DFT results

TiNiSi-type TiPtGe, (210)-oriented surface by DFT (r2SCAN) -> surface energy 1.50 J/m²